DFT results

Formula; Symmetry; Case; Functional; Remark; Isotropic hyperfine coupling A_iso of the ⁷³Ge nucleus [MHz]; Anisotropic ⁷³Ge hyperfine coupling constant b (A∥ = a + 2b) [MHz]
alpha-quartz GeO2; P3121, No. 152; yttrium atom occupying a germanium lattice site (Y_Ge), charge +1, spin 1, about C1 symmetry, nucleus: Ge with 4 O at 1.73 to 1.78 Å, 1.78 Å from the atom with the most spin; HSE06; "a lower, rearranged state exists; the ground state is unsure; the isotropic part lacks core polarization"; 12.4; -0.25
diamond-cubic Ge; Fd-3m, No. 227; titanium in an interstitial position (Ti_i), at the measured lattice, charge +2, spin 1, about C3v symmetry, nucleus: Ge with 4 Ge at 2.43 to 2.52 Å and 1 Ti at 2.61 Å, 2.61 Å from the atom with the most spin; r²SCAN on HSE06 geometries; "a mean over unlike nuclei or directions; the isotropic part lacks core polarization"; 1.79; 0.48